First-principles data

An O atom (bonded to 2 Ga and 2 Zn; 2.83 Å from the defect) at an O vacancy holding one H (charge +1; as H on metal; the missing O was bonded to 2 In, 1 Ga and 1 Zn; nearest metals In at 2.1 Å, Zn at 2.2 Å, Ga at 2.2 Å, In at 2.8 Å and Ga at 3.3 Å) in amorphous InGaZnO4 (cooled at 3 K/ps) was studied in r2SCAN (remark: not checked against measurements; a learned potential made the glass; includes a lasting rearrangement of the glass; without the cell's charged background, about 0.2 eV higher per unit of positive charge; with the core hole its sign may differ), where its O 1s XPS binding energy shift (initial-state approximation) referenced to the mean of all O sites in the defect-free film equals 0.81 eV and its defect-induced initial-state shift in the O 1s binding energy of the same atom equals 0.20 eV.